the La₃RhAg₂In₃ (10-10) surface (P-62m) (13.0 Å thick film) was studied in HSE (remark: doubtful: it includes the strain energy of another functional's geometry), where its surface energy per unit area equals 0.8 J m⁻².

the TiCu₂ (10-10) surface (P6₃/mmc) (4.2 Å thick film) was studied in PET-OMat-S (machine-learned potential), where its surface energy per unit area equals 1.7 J m⁻².

Within r2SCAN+SOC, the (100) surface of HfZrN2O (I4mm) (6.0 Å film) (remark: doubtful: it includes the strain energy of another functional's geometry) is found to have a surface energy per unit area of 1.2 J m⁻².

The (010) surface of HfZrGe2 (Pmc21) (5.3 Å film) was studied in r²SCAN, where its surface energy per unit area equals 2.2 J m⁻².

Within SevenNet-l3i5+D3(BJ) (machine-learned potential), the Sr₂CaO₃ (10-10) surface (P-3m1) (12.3 Å thick film) is found to have a surface energy per unit area of 1.8 J m⁻².

Within HSE, the V₃Au₂ (110) surface (I4/mmm) (6.5 Å thick film) (remark: doubtful: it includes the strain energy of another functional's geometry) is found to have a surface energy per unit area of 1.8 J m⁻².

Within r²SCAN, the MnPtCu₂ (100) surface (I4/mmm) (7.4 Å thick film) is found to have a surface energy per unit area of 1.8 J m⁻².

the YNi₂Al₂ (100) surface (I4/mmm) (5.9 Å thick film) was studied in HSE (remark: doubtful: it includes the strain energy of another functional's geometry), where its surface energy per unit area equals 1.6 J m⁻².

the V₂Ni₃ (100) surface (Cmcm) (6.3 Å thick film) was studied in MEAM (force field), where its surface energy per unit area equals 2.4 J m⁻².

Within GGA-PBEsol, the (100) surface of CsNaPo (P4/nmm) (5.4 Å film) is found to have a surface energy per unit area of 0.2 J m⁻².

Within r2SCAN+D3(BJ)-ATM, the hcp Ru (10-11) surface (10.2 Å thick film) is found to have a surface energy per unit area of 3.4 J m⁻².

Within PET-OMAD-S (machine-learned potential), the Cd₃Zn₂Se₂Te₃ (010) surface (Imm2) (8.7 Å thick film) is found to have a surface energy per unit area of 0.3 J m⁻².